r2SCAN meta-GGA predicts that silver on the nitrogen site in Ta4N3 in I4/mmm (rocksalt superstructure with ordered vacancies, minimum over the inequivalent sites) has an Ag Bader charge of -1.21 e, a magnetic moment on the Ag atom of 0 μB, an Ω_rel of 17.0 Å³, a nearest Ag–Ta separation of 2.46 Å and a nearest Ag–N separation of 3.11 Å.
r2SCAN meta-GGA predicts that a-C:H (36% H) containing one added Ag atom (charge state -1, ground-state site in each structural model, averaged over models) (remark: the glass is a bond-switching model) has a q_Bader(Ag) of 0.18 e and a total spin moment M_tot of 0.0 μB.
r2SCAN meta-GGA gives Agᵢ in molybdenum phosphide (MoP) in P6̄m2, No. 187 an Ag Bader charge of -0.53 e, a magnetic moment on the Ag atom of 0 μB, an Ω_rel of 22.4 Å³, a nearest Ag–P separation of 2.18 Å and a nearest Ag–Mo separation of 2.60 Å.
r2SCAN meta-GGA gives the Ag_Zn–Mg_Zn center in zincite (zinc(II) oxide) (charge -1, atom: Ag with 4 O at 2.28 to 2.30 Å, part of the defect) a net Bader charge on Ag in the ground state of 0.54 e.
r2SCAN meta-GGA gives interstitial Ag in amorphous La₂Si₂O₇ (charge state -1, ground-state site in each structural model, averaged over models) (remark: a learned potential made the glass) a q_Bader(Ag) of -0.24 e and a total spin moment M_tot of 0.0 μB.